[RPBE ΔSCF on r2SCAN+rVV10 geometries] clean Co(0001) surface, surface Co atom (bonded to 9 Co, and to Cl of the adsorbate; 0.1 Å above the adsorbate-free surface's top heavy atom; one of 5 alike) beside reacted SiCl4 (split into Cl2Si (on Co) and 2 × Cl (on Co)), surface concentration Γ = 1.19 nm⁻² (remark: its lab check passed, but had no case like this; its calibration, in a metal, may not carry over; other products may be lower; about the mean of a spin-split line): binding energy Eb of the cobalt 2p3/2 level with respect to the Fermi energy after calibration to one experimental line = 778.09 eV
[PBEsol ΔSCF on r2SCAN+rVV10 geometries] adsorbate-free (111) surface of CoSi₂ with Si/Co/Si as its top three atomic layers, Co atom (bonded to 3 C and N, and to Si of the surface) of intact adsorbed Co(CO)3(NO), surface concentration Γ = 0.91 nm⁻² (remark: its lab check passed, but had no case like this; its calibration, in a metal, may not carry over; at best metastable, as a reacted form is lower; less sure for a transition metal in a compound): binding energy Eb of the cobalt 2p3/2 level with respect to the Fermi energy after calibration to one experimental line = 779.84 eV
[PBEsol ΔSCF on r2SCAN+rVV10 geometries] gaseous dicobalt octacarbonyl (Co2(CO)8), Co atom (bonded to 5 C and Co; one of 2 alike), free molecule (remark: its calibration, in a metal, may not carry over; less sure for a transition metal in a compound): Co 2p3/2 ionization potential (IP, relative to vacuum, aligned to one experimental line) = 787.26 eV
[r2SCAN ΔSCF on r2SCAN+rVV10 geometries] bare Si(100) in the p(2×2) buckled-dimer reconstruction, Co atom (bonded to 3 C and N, and to Si of the surface) of intact adsorbed Co(CO)3(NO), surface concentration Γ = 0.85 nm⁻² (remark: its lab check passed, but had no case like this; its calibration, in a metal, may not carry over; less sure for a transition metal in a compound): Co 2p3/2 XPS binding energy referred to the vacuum level of the surface before adsorption and calibrated to a single measured peak = 785.26 eV